crystal & space group & functional & result \\
\hline
monoclinic Fr2 Ir1 Na2 O4 & C2/m & r2SCAN meta-GGA & occupation n_5d per Ir atom 6.7; DOS-weighted average of E − E$_{VBM}$ over occupied Ir 5d states -3.81 eV; occupation n_2p per O atom 5.1; DOS-weighted average of E − E$_{VBM}$ over occupied O 2p states -3.05 eV \\
tetragonal Ag1 Ge4 Pd3 Sr2 & P$\bar{4}$m2 & r2SCAN meta-GGA & occupation n_4d per Pd atom 9.3; occupied Pd 4d band center relative to the Fermi level -3.47 eV; occupation n_4d per Ag atom 9.7; occupied Ag 4d band center relative to the Fermi level -5.38 eV; occupation n_4s per Ge atom 1.6; occupied Ge 4s band center relative to the Fermi level -8.58 eV \\
Au13In2 & P-1 & r2SCAN meta-GGA & occupation n_5d per Au atom 9.7; occupied Au 5d band center relative to the Fermi level -4.34 eV; occupation n_5s per In atom 1.4; occupied In 5s band center relative to the Fermi level -6.05 eV; occupation n_5p per In atom 2.4; occupied In 5p band center relative to the Fermi level -4.08 eV \\
rhombohedral Au1 In1 Pt1 Sr1 & R3m & r2SCAN meta-GGA & occupation n_5d per Pt atom 9.3; occupied Pt 5d band center relative to the Fermi level -2.90 eV; occupation n_5d per Au atom 9.7; occupied Au 5d band center relative to the Fermi level -4.78 eV; occupation n_5s per In atom 1.4; occupied In 5s band center relative to the Fermi level -6.09 eV \\
monoclinic Cu1 La8 Zn2 & C2/m & r2SCAN meta-GGA & occupation n_5d per La atom 2.4; occupied La 5d band center relative to the Fermi level -1.15 eV; occupation n_4f per La atom 0.1; occupied La 4f band center relative to the Fermi level -0.79 eV; occupation n_3d per Cu atom 9.7; occupied Cu 3d band center relative to the Fermi level -3.17 eV \\
tetragonal Mg1 O6 Ru1 Sb1 & P4$_{2}$nm & r2SCAN meta-GGA & occupation n_4d per Ru atom 5.5; DOS-weighted average of E − E$_{VBM}$ over occupied Ru 4d states -4.23 eV; occupation n_5s per Sb atom 0.7; DOS-weighted average of E − E$_{VBM}$ over occupied Sb 5s states -8.62 eV; occupation n_5p per Sb atom 1.0; DOS-weighted average of E − E$_{VBM}$ over occupied Sb 5p states -5.32 eV \\
rhombohedral Ag1 Au1 La1 Pd1 & R3m & r2SCAN meta-GGA & occupation n_5d per La atom 2.1; occupied La 5d band center relative to the Fermi level -2.58 eV; occupation n_4f per La atom 0.2; occupied La 4f band center relative to the Fermi level -2.50 eV; occupation n_4d per Pd atom 9.4; occupied Pd 4d band center relative to the Fermi level -2.62 eV \\
C5H4CuO4 & P41212 & r²SCAN+rVV10 & occupation n_3d per Cu atom 9.2; DOS-weighted average of E − E$_{VBM}$ over occupied Cu 3d states -2.07 eV; occupation n_1s per H atom 0.7; DOS-weighted average of E − E$_{VBM}$ over occupied H 1s states -6.20 eV; occupation n_2p per C atom 2.4; DOS-weighted average of E − E$_{VBM}$ over occupied C 2p states -5.22 eV \\